Calculated properties

crystal & space group & case & method & remark & result & experimental value \\
\hline
chalcopyrite magnesium germanium phosphide & - & - & PBEsol+D3(BJ) & - & calculated width of the largest electronic gap close to E$_F$ 1.340 eV; calculated energy gap between occupied and unoccupied states 1.340 eV & MgGeP2 (sphalerite, F-43m): band gap = 2.0 eV \\
SrCa$_2$LaNi$_8$ & R3m, rhombohedral & - & r²SCAN & - & cell volume per atom 15.7 Å3/atom & - \\
ordered In$_{0.25}$Ga$_{0.75}$Se & Pmm2, orthorhombic & substitutional P on the Se site (site 2 of 4), 1 in every 16 substituted & rVV10 & - & substitutional energy 1.37 eV & - \\
MnFePd$_4$Al$_8$ & P2/m, monoclinic & - & LAK & - & density of states within about 0.4 eV of the Fermi energy 0.336 states/eV per atom; spin polarization around the Fermi energy -12.63 %; largest local magnetic moment (spin contribution) 3.581 Bohr magnetons & - \\
Sc$_3$In$_3$Al$_2$N$_8$ & P3m1, trigonal & substitutional Zn on the Al site (site 2 of 2), 1 in every 4 substituted & HSE06 & doubtful: it includes the strain energy of another functional's geometry & substitutional energy 5.03 eV & - \\
In$_2$AlBSb$_4$ & P1, triclinic & neutral B vacancy, 32 atoms/cell & HSE06 & - & density of states within about 0.4 eV of the Fermi energy 0.135 states/eV per atom & - \\
Sc$_2$HfIn$_3$ & P4/mmm, tetragonal & neutral In vacancy (next to 4 In and 8 Sc), 24-site supercell, all Δμ = 0 relative to the elemental phases & GGA-PBEsol & - & defect formation energy 2.28 eV & - \\
fluorite-type PtSn$_2$ & - & substitutional Fe on the Sn site, 1 in every 16 substituted & GGA-PBEsol & - & density of states within about 0.4 eV of the Fermi energy 0.413 states/eV per atom; spin polarization around the Fermi energy -17.83 %; net spin magnetic moment per cell 3.584 Bohr magnetons; largest local magnetic moment (spin contribution) 3.141 Bohr magnetons & - \\
LaPdGaAl(11$\bar{2}$0) surface & R3m, rhombohedral & 4.2 Å slab & BLYP & doubtful: it includes the strain energy of another functional's geometry & E$_{surf}$ 0.83 J m-2 & - \\
tetragonal antiperovskite Li$_2$HOCl & - & neutral H vacancy, 40 atoms/cell & r²SCAN+SOC & - & net spin magnetic moment per cell 1 Bohr magnetons; largest local magnetic moment (spin contribution) 0.727 Bohr magnetons; max. abs. orbital moment on a single atom 0.000 Bohr magnetons & - \\
ZrCoPt$_2$(100) surface & I4/mmm, tetragonal & 5.8 Å slab & HSE06 & doubtful: it includes the strain energy of another functional's geometry & E$_{surf}$ 2.26 J m-2 & - \\
Lu$_2$Ge$_2$O$_7$ (lutetium pyrogermanate) & C2/m, monoclinic & - & r²SCAN+D3(BJ) & - & E$_f$ -2.84 eV/atom & - \\
Zn$_2$SnSiP$_4$ & I$\bar{4}$, tetragonal & substitutional Pb on the Si site, 1 in every 5 substituted & GGA-PBEsol & - & substitutional energy 1.49 eV & - \\
Mn5FeCo6 & Cmmm & (010) surface, 6.0 Å film & r²SCAN & - & magnetization M 2.68 Bohr magnetons per atom & - \\
HgZnC4N4Se4 & P1 & neutral Se interstitial, 28-atom cell, from the pure elements & r²SCAN & - & defect formation energy 1.10 eV & - \\
NaSrAs & F$\bar{4}$3m, cubic & - & r²SCAN & - & E$_f$ -1.05 eV/atom & - \\
Sc$_5$AsSe$_4$ & Immm, orthorhombic & neutral As on the Se site (site 1 of 2), 30-site supercell, all Δμ = 0 relative to the elemental phases & GGA-PBEsol & - & defect formation energy 0.34 eV & - \\
Zr$_2$IrPtSi$_2$ & Pmn2$_1$, orthorhombic & - & rev-vdW-DF2 & - & density of states within about 0.4 eV of the Fermi energy 0.485 states/eV per atom & - \\
trirutile WV$_2$O$_6$(100) surface & - & 4.6 Å slab & PBEsol+DMFT & - & calculated bandgap 0.99 eV & - \\
ordered Cs$_{0.4}$Li$_{0.6}$I & C2/m, monoclinic & - & EV93 & - & calculated width of the largest electronic gap close to E$_F$ 4.637 eV; calculated energy gap between occupied and unoccupied states 4.637 eV & - \\
wolframite-type indium vanadate & - & substitutional Pb on the In site, 1 in every 4 substituted & HSE06 & doubtful: it includes the strain energy of another functional's geometry & substitutional energy 2.50 eV & - \\
ordered Si$_{3.5}$Ge$_{1.5}$C$_2$ & R3, rhombohedral & substitutional N on the C site (site 2 of 2), 6.25% N doping & r²SCAN & - & lattice parameter a 9.046 Å; unit-cell parameter c 8.411 Å; mean dopant-site bond length (CN = 4) 1.976 Å; volume change per atom -0.361 % & - \\
PdRh4Pt3Ag4 & Cm & - & r²SCAN & - & mass per unit volume 13.90 g cm⁻³; average distance from each atom to its closest neighbor 2.706 Å; lattice parameter a 9.552 Å; unit-cell parameter b 5.529 Å; unit-cell parameter c 8.424 Å; lattice angle β of the conventional cell 124.5 degrees & - \\
PtSiS & - & (100)-oriented film, roughly 9 Å in thickness, outermost S sites occupied by O & HSE06 & - & ionisation energy 5.59 eV & - \\
Ga2AlP2As & P3m1 & neutral P-on-As antisite (next to 1 Al and 3 Ga), 36-atom cell & DD-r²SCANH & - & calculated width of the largest electronic gap close to E$_F$ 2.229 eV; calculated energy gap between occupied and unoccupied states 2.229 eV & - \\
RhPt$_3$ & I4/mmm, tetragonal & substitutional Au on the Rh site, 1 in every 8 substituted & optB88-vdW & - & density of states within about 0.4 eV of the Fermi energy 1.595 states/eV per atom & - \\
SrSn$_2$Ge$_2$ & - & (11$\bar{2}$0)-oriented film, approximately 10 Å thick, indexed in the unit cell of the ordered structure & r²SCAN & - & work function Φ 3.86 eV & - \\
TaNb$_2$Mo$_3$(100) surface & Cmm2, orthorhombic & 9.6 Å slab & HSE06 & doubtful: it includes the strain energy of another functional's geometry & E$_{surf}$ 3.30 J m-2 & - \\
Sc2ZnAl2 & P4/mbm & Ga substituting for Al, 1 in 16 & HSE06 & - & substitutional energy -0.38 eV & - \\
CdMn$_2$Br$_6$ & - & neutral Mn vacancy in a sheet, 36-site supercell, all Δμ = 0 relative to the elemental phases & HSE06 & doubtful: it includes the strain energy of another functional's geometry & defect formation energy 5.55 eV & - \\
MnNiCl$_6$ & P$\bar{3}$1m, trigonal & neutral Cl interstitial, 24-site supercell, all Δμ = 0 relative to the elemental phases & r²SCAN & doubtful: it includes the strain energy of another functional's geometry & defect formation energy 1.24 eV & - \\
AgCu$_2$(110) surface & I4/mmm, tetragonal & 5.7 Å slab & vdW-DF-C09 & - & E$_{surf}$ 1.80 J m-2 & - \\